Simulation summary

Q: What does HSE06 give for Y on Al's site next to a vacancy of N in wurtzite AlN (space group P63mc) (charge -1, spin 1, about Cs symmetry, nucleus: Al with 3 N at 1.90 to 1.95 Å, 2.91 Å from the atom with the most spin, mean of 2 alike) (remark: the ground state is unsure)?
A: The quadrupole coupling eQVzz/h of ²⁷Al is -4.32 MHz, the field-gradient asymmetry η is 0.26, the net spin on the atom (in its Voronoi cell) is 0.269 electrons, the net s spin on the atom (in its PAW sphere) is 0.034 electrons, the net p spin on the atom (in its PAW sphere) is 0.048 electrons and the net d spin on the atom (in its PAW sphere) is 0.013 electrons.

Task: estimate the HSE06 result for a nearest-neighbor La(Al)–Cu(i) pair in alpha-Al2O3 (charge 0, spin 1/2, about C1 symmetry, nucleus: Al with 6 O at 1.77 to 2.11 Å, 4.08 Å from the atom with the most spin) (remark: this charge is never the stable one).
Answer: quadrupole coupling eQVzz/h of ²⁷Al -15.5 MHz, field-gradient asymmetry η 0.05, net spin on the atom (in its Voronoi cell) 0.006 electrons, net s spin on the atom (in its PAW sphere) 0.003 electrons, net p spin on the atom (in its PAW sphere) 0.003 electrons and net d spin on the atom (in its PAW sphere) 0.001 electrons